First-principles data

Task: estimate the PET-OMat, by classical dynamics at 300 K result for MnRhPtZn (P4mm) (temperature: 1200).
Answer: α_L(300 K) from MD with a universal MLIP 12.8 ppm/K

Q: What does PET-OMat, by classical dynamics at 300 K give for TbLuCF2 (P3m1) (temperature: 1200)?
A: The α_L(300 K) from MD with a universal MLIP is 18.7 ppm/K.

Q: What does PET-OMat, by classical dynamics at 300 K give for Cu2NiO3 (C2/m) (temperature: 1200)?
A: The α_L(300 K) from MD with a universal MLIP is 12.8 ppm/K.

Q: What does PET-OMat, by classical dynamics at 300 K give for MgVO2 (R-3m) (temperature: 1600)?
A: The α_L(300 K) from MD with a universal MLIP is 15.7 ppm/K.

Q: What does PET-OMat, by classical dynamics at 300 K give for NpNiB4 (Pbam) (temperature: 1600)?
A: The α_L(300 K) from MD with a universal MLIP is 10.7 ppm/K.

Task: estimate the PET-MAD, by classical dynamics at 300 K result for Nb3B4 (Immm) (temperature: 1600).
Answer: α_L(300 K) from MD with a universal MLIP 6.6 ppm/K

Task: estimate the PET-OMat, by classical dynamics at 300 K result for Ba2NdFeO5 (P2_1/c) (temperature: 1600).
Answer: α_L(300 K) from MD with a universal MLIP 15.7 ppm/K

Q: What does PET-MAD, by classical dynamics at 300 K give for B2O3 (diboron trioxide) (I2_13) (temperature: 1200)?
A: The α_L(300 K) from MD with a universal MLIP is 16.7 ppm/K.